DFT results

r²SCAN run on orthorhombic Ga₂Sr₅N₄ (#64) finished: Sr phonon band center = 126 cm⁻¹, Ga phonon band center = 157 cm⁻¹, N phonon band center = 369 cm⁻¹
r²SCAN+U run on Fe3B7O14 (Cc) finished: Fe phonon band center = 214 cm⁻¹, B phonon band center = 875 cm⁻¹, O phonon band center = 595 cm⁻¹